DFT results

monoclinic Y2MoO6 by DFT-r2SCAN -> formation energy per atom -3.2 eV per atom
Ta2MnAl3 [P6_3/mmc, #194] by r²SCAN+rVV10 -> modulus of rigidity (G) 122 GPa, E 292 GPa
Rb2VO3 [Cmcm, #63] by DFT-HSE06 -> calculated minimum vertical gap between the valence and conduction bands 3.57 eV, calculated band gap with SOC 3.49 eV
Ti3GeO8 [P2/m, #10] by DFT-r2SCAN -> formation energy per atom -2.9 eV per atom
AgTe5 [P-1] by optB86b-vdW -> volume 30 Å³ per atom
RbNaTe5 [Cm], (201) surface by DFT-r2SCAN (remark: perhaps lowered by a distortion) -> γ_surf 0.2 J/m^2
SrAg2BiSb [P4/nmm] by r²SCAN+rVV10 -> modulus of rigidity (G) 19 GPa, E 52 GPa
Ti2WO6 [P-31m, #162] by r²SCAN+U -> surface oxygen vacancy formation energy 4.27 eV